Simulation summary

[DFT (LDA)] γ-titanium monoaluminide (110) in P4/mmm, 10.0 Å thick: DOS near E_F (about ±0.2 eV) = 0.816 states/eV per atom